amorphous In-Zn-O with In:Zn = 5:1, O atom (neighbours Zn at 1.95 Å (which has 3 O), In at 2.08 Å (5 O), In at 2.11 Å (6 O), In at 2.34 Å (6 O); 2.98 Å from the defect) at interstitial H (charge -1; as H on metal; nearest metals Zn at 1.7 Å, In at 2.2 Å, In at 2.4 Å, Zn at 3.1 Å and In at 3.1 Å) by HSE06 ΔSCF on r2SCAN geometries (remark: not checked against measurements; a learned potential made the glass; usually not the lowest form at this charge; includes a lasting rearrangement of the glass; without the cell's charged background, about 0.2 eV higher per unit of positive charge) => ΔBE(O 1s) relative to the O mean in the defect-free film 0.42 eV
clean (100)-oriented TiN surface, O atom (bonded to C and Si, and to Ti of the surface; O-C 1.41 Å, O-Si 1.83 Å, O-surface Ti 2.07 Å; one of 2 alike) of intact adsorbed Si(nPr)(OMe)3, coverage 0.56 × 10¹⁴ cm⁻² by PBEsol ΔSCF on r2SCAN+rVV10 geometries (remark: not checked against measurements; the hole is probably overscreened in this small cell) => core-level O 1s binding-energy shift (relative to O bonded to C and Si in gaseous Si(nPr)(OMe)3, after adding the adsorbate-free surface's work function) -2.28 eV
SiO$_2$/4H-SiC structure with polar interfaces, O atom (bonded to 2 Si at 1.62 to 1.65 Å with an angle of 122°; 2.3 Å from the defect's centre; 3.0 Å into the amorphous SiO2 from the interface at the Si face (0001) of 4H-SiC) at a Si dangling bond (backed by three O) with added Cl (charge 0; 5.0 Å into the amorphous SiO2 from the interface at the Si face (0001) of 4H-SiC) in a stack by r2SCAN ΔSCF on HSE06 geometries (remark: atoms' shifts narrowly missed their lab check; one small model of the interface) => O 1s BE shift vs. the same atom without the defect 0.22 eV
rhombohedral LaAlO$_3$, Si$_\text{Al}$-V$_\text{Al}$ complex, charge -2, atom: O with 1 Si at 1.71 Å and 4 La at 2.46 to 2.72 Å, 1.7 Å from the defect by HSE06 ΔSCF on r2SCAN geometries (remark: such values missed their lab check) => O 1s binding energy shift with respect to the pristine bulk -0.41 eV